Q: What does r²SCAN shifted to the HSE06 gap give for K2Np2O7 in Imma, orthorhombic?
A: The refractive index n_a at 589 nm is 2.03, the RI at 589 nm (along b) is 2.06 and the c-axis refractive index at 589 nm is 2.04.

Task: estimate the r²SCAN+U result for CsAgNpBr5 in C2/c, monoclinic.
Answer: 5p-projected electron count per Cs site in the occupied bands 6.0, occupied Cs 5p band centre relative to the VBM -7.74 eV, 4d-projected electron count per Ag site in the occupied bands 9.9, occupied Ag 4d band centre relative to the VBM -2.42 eV, 6d-projected electron count per Np site in the occupied bands 1.7 and 5f-projected electron count per Np site in the occupied bands 4.2

Q: What does r²SCAN+U give for KSrNpCl6 in P-31c, trigonal?
A: The calculated band gap E_g is 2.92 eV.

Q: What does r2SCAN give for FeAl2B2 in P4/mbm?
A: The average Bader volume per Fe atom is 13.5 Å^3, the average Bader volume per Al atom is 4.2 Å^3 and the average Bader volume per B atom is 12.9 Å^3.

Q: What does r²SCAN+U+rVV10 shifted to the HSE06 gap give for LaAg2MnCl8 in P-1, triclinic?
A: The calculated blueshift of the absorption onset from the bandgap is 0.08 eV, the photon energy at which the direct absorption coefficient reaches 10 μm⁻¹ is 1.90 eV and the ideal solar cell efficiency for a 0.5 μm thick absorber with direct absorption only is 28.2 %.

Q: What does r²SCAN+U give for Mn2Fe5Si8O24 in Pnnm, orthorhombic?
A: The volume is 11.8 Å³/atom.

Q: What does r²SCAN+rVV10 give for In2AmTe4 in Cccm, orthorhombic?
A: The shortest In–Te bond length is 2.79 angstrom and the shortest Am–Te bond length is 3.40 angstrom.

Task: estimate the r2SCAN result for Sr2Pt4AuSi3 in P-4m2, tetragonal.
Answer: volume 19.2 Å³/atom

Q: What does r²SCAN shifted to the HSE06 gap give for SrMnPF in P4/nmm?
A: The long-wavelength refractive index is 2.59, the clamped-ion dielectric permittivity ε(∞) is 6.71, the real part of the complex refractive index at 589 nm is 3.12, the birefringence Δn at long wavelengths is 0.397, the birefringence at 589 nm is 0.846 and the photon energy at which the direct absorption coefficient reaches 1 μm⁻¹ is 1.99 eV.

Task: estimate the r2SCAN result for Sr2YPd9 in R-3m, rhombohedral.
Answer: reflectance at a wavelength of 450 nm 51 %, reflectance at a wavelength of 550 nm 56 %, reflectance at a wavelength of 633 nm 59 % and reflectance at a wavelength of 650 nm 60 %

Q: What does r2SCAN give for ZrTiC in Pmmn, orthorhombic?
A: The stiffness coefficient c44 is 84.5 GPa, the stiffness coefficient c55 is 64.4 GPa and the stiffness coefficient c66 is 108 GPa.

Q: What does r2SCAN give for SrCu5 in F-43m, cubic?
A: The Drude plasma energy ħΩ_p is 4.47 eV, the v_F,rms is 4.82 ×10⁵ m/s and the electrical resistivity times electron MFP is 14.3 ×10⁻¹⁶ Ω m².